HfO$_2$ (Pca2$_1$), Y–Ta defect pair (Y$_\text{Hf}$–Ta$_\text{Hf}$), charge -1, spin 1/2, about C1 symmetry, nucleus: Y with 7 O at 2.19 to 2.35 Å, part of the defect, 3.7 Å from the atom with the most spin by HSE06 (remark: hardly checked against measurements for such a metal; the electron may be partly the host's own; the isotropic part lacks core polarization) => isotropic HFCC of ⁸⁹Y -0.18 MHz, anisotropic ⁸⁹Y hyperfine parameter b (A∥ = a + 2b) -0.09 MHz
amorphous In-Zn oxide (In:Zn = 2:1), In atom (neighbours O at 2.12, 2.13, 2.13 and 2.16 Å; H at 1.78 Å; nearest metal Zn at 3.03 Å; 1.78 Å from the defect) at an O vacancy holding one H (charge -1; as H on metal; the missing O was bonded to 3 In; nearest metals In at 1.9 Å, In at 2.0 Å, In at 2.7 Å, Zn at 3.0 Å and Zn at 3.1 Å) by LAK ΔSCF on r2SCAN geometries (remark: not checked against measurements; a learned potential made the glass; it may ionize in a larger cell; metals trap two of the electrons, and in HSE06 such forms are almost never as stable as charge +1; without the cell's charged background, about 0.2 eV higher per unit of positive charge) => In 3d core-level binding energy shift relative to the In average in the defect-free film 0.16 eV
B1 MgO, interstitial Pd (Pd$_\text{i}$), in the lowest-energy configuration along its migration path by HSE06 (remark: not checked against measurements) => relaxation volume in charge state 0 32.5 Å3
α-cristobalite SiO$_2$ (101) with a trimethylsiloxy grafting density of 2.4 nm⁻² and a surface OH density of 2.4 nm⁻², O atom (in C5H5F3O2; bonded to C, and to Si of the surface; accepting an H bond from O) of reacted trifluoroacetylacetone (enol) (turned into C6H8F3O2 (with CH3 from the slab, on Si)), areal coverage of 0.61 per square nanometer by r2SCAN+rVV10 (remark: one of several forms of this termination; other products may be lower) => bond distance R(O–C) 1.44 Å, O(adsorbate)-Si(surface) bond distance 1.66 Å, r(H···A) as hydrogen-bond acceptor from O–H 2.05 Å, z coordinate relative to the highest non-hydrogen atom of the slab without adsorbate -0.5 Å